Crystal & Space group & Case & Theory & Calculated band gap [eV] & lab value \\
\hline
36H-SiC & P3m1 & - & B1WC & 2.80 & SiC (4H, P63mc): band gap = 3.2 eV (300 K) \\
Co$_{3}$MoRu$_{3}$Ta & P$\bar{4}$m2, no. 115 & +1.5% shear deformation between [100] and [001] & WC & 0.00 & - \\
AcFeH$_{6}$Li & P3m1, no. 156 & uniaxial strain ε = -1.5% along [0001] & hybrid DFT (HSE06) & 2.81 & - \\
MgPt$_{5}$Sn & P4/mmm, no. 123 & - & hybrid DFT (HSE06) & 0.00 & - \\
Ba$_{4}$O$_{12}$Ru$_{2}$TaZr & R$\bar{3}$m, no. 166 & +0.5% biaxial strain parallel to (0001) & DFT (r2SCAN) & 0.00 & - \\
MgNiSc$_{2}$ & P4/mmm, no. 123 & - & mBEEF & 0.00 & - \\
MoCrIr6 & P4/mmm & -1.5% uniaxial strain along [100] & DFT (PBEsol) & 0.00 & - \\
ordered PbCd$_{2}$Se$_{1.5}$Te$_{1.5}$ & Cm, no. 8 & at p = 1.5 GPa & GW (G₀W₀@r2SCAN) & 1.59 & - \\